Simulation summary

monoclinic ZrO₂, Si_{Zr}-Ge_{Zr} pair, charge state -2, C1 symmetry by r2SCAN (remark: the structure may be metastable in r2SCAN) → interatomic distance d_Si–O from the defect Si, averaged over 4 adjacent O atoms 1.648 angstrom, net μ_spin 0 μB
c-In₂O₃, Oᵢ-Si_{In} pair, charge state -1, C1 symmetry by PBEsol at r2SCAN's lattice (remark: further local modes may be missing) → interatomic distance d_Si–O from the defect Si, averaged over 4 adjacent O atoms 1.656 angstrom